Computed values

With r²SCAN+SOC, we obtain for intermetallic Pd₂Tl₃ (space group No. 164) a density of states within about 0.2 eV of the Fermi level of 0.287 states/eV per atom.
With r2SCAN meta-GGA, we obtain for intermetallic Ti₃Ga₅ (space group No. 47) a density of 6.613 g/cm³, a mean distance to the nearest neighbour of 2.695 Å, a lattice constant a of 3.824 Å, a lattice constant b of 4.001 Å, a lattice constant c of 8.080 Å and a mean distance from the Ga site to its 12 nearest neighbours of 2.798 Å.
Calculations on Ti₃Si (titanium silicide) (space group No. 223) with optB86b-vdW yield an energy of formation of -0.5 eV/atom.
With r²SCANh, we obtain for AgGeP (space group No. 160) (on the lattice of AgSiP) a calculated smallest direct gap of 1.840 eV.
Calculations on Al₅As₃N₂ (space group No. 119) with PET-OMat-S (machine-learned potential) yield an energy of formation of -0.6 eV/atom.
Calculations on Pb2TiNbO6 (space group P4/mmm) with r2SCAN meta-GGA yield a lowest optical phonon at the zone centre (negative if imaginary) of -45.58 cm⁻¹.
With r2SCAN meta-GGA, we obtain for Cd₂HgSe₂Te (space group No. 8) a lattice constant a of 16.45 Å, a lattice constant b of 4.453 Å, a lattice constant c of 10.57 Å, a density of 6.332 g/cm³, a mean distance to the nearest neighbour of 2.694 Å and a β of the conventional cell of 105.5 °.
With HSE06 hybrid DFT, we obtain for CHf₂N₅V₄ (space group No. 156) (remark: doubtful: it includes the strain energy of another functional's geometry) an energy of formation of -1.1 eV/atom.
With PET-MAD-S 1.6+D3(BJ) (machine-learned potential), we obtain for At₆F₃LaSc₂ (space group No. 8) an energy of formation of -2.3 eV/atom.
Calculations on GePb₂SSe₂ (space group No. 44) with HISS yield a calculated smallest direct gap of 0.930 eV and a hole mass (harmonic mean over directions) of 0.163 m_e.
With SevenNet-0 (machine-learned potential), we obtain for La3SnO (space group Pm-3m) (remark: without LO-TO splitting) a top optical phonon of 153 cm-1.
Calculations on NaCaLaBr₆ (sodium calcium lanthanum bromide) (space group No. 143) with HISS yield an elastic constant C33 of 48.63 GPa, an elastic constant C44 of 20.81 GPa, a Poisson's ratio (Hill average) of 0.315, a longitudinal speed of sound in a polycrystal of 3.492 km/s, a transverse speed of sound in a polycrystal of 1.816 km/s and an elastic Debye temperature of 198.9 K.
Calculations on BiGaO3 (space group Cm) with revPBE0 yield a volume of 13 Å³/atom.
Calculations on Al3As2Sb (space group Imm2) with revTPSS yield a calculated smallest direct gap of 1.067 eV.
With mBEEF, we obtain for Cs₂O₆TeTi (space group No. 225) a mean electron mass of 0.45 m_e.
With r2SCAN meta-GGA, we obtain for ordered NbAs₀.₅P₀.₅ (space group No. 160) a density of states within about 0.2 eV of the Fermi level of 0.791 states/eV per atom, a mean Fermi velocity of 4.525 10⁵ m/s, a Drude plasma energy (mean over directions) of 5.506 eV, a Drude plasma energy (in the basal plane) of 5.135 eV, a resistivity times mean free path, ρλ (mean over directions) of 8.494 10⁻¹⁶ Ω m² and a resistivity times mean free path, ρλ (in the basal plane) of 9.955 10⁻¹⁶ Ω m².